Simulation summary

With PBEsol, we obtain for the band of the skeletal bend at CH bonded to two C and Co (mixed with the antisymmetric Co-C stretch of CH bonded to two C and Co; 2 modes per cell) at the reacting site after the step CoCp(CO)2 → Co(C5H5)(CO)* + CO* on uncovered (110) face of molybdenum (1.1 nm² cell) (remark: not checked against measurements; the product may have lower forms) an infrared intensity per cell for polarization perpendicular to the surface of 0.2 km/mol. Calculations on the band of the rock of NH2 bonded to Si (mixed with the bend of CH bonded to two C and Ru; 2 modes per cell) at the reacting site after the step N-H* + Ru(EtCp)(dmpd) → N-Ru(EtCp)* + Hdmpd (dmpd = 2,4-dimethylpentadienyl) on β-Si3N4(0001) with 6.0 NH2 and 6.0 NH per nm² (1.5 nm² cell) with PBEsol (remark: not checked against measurements; the product may have lower forms; rough, from few k-points) yield an absolute IR intensity A per cell (E ∥ surface, both directions summed) of 290 km/mol.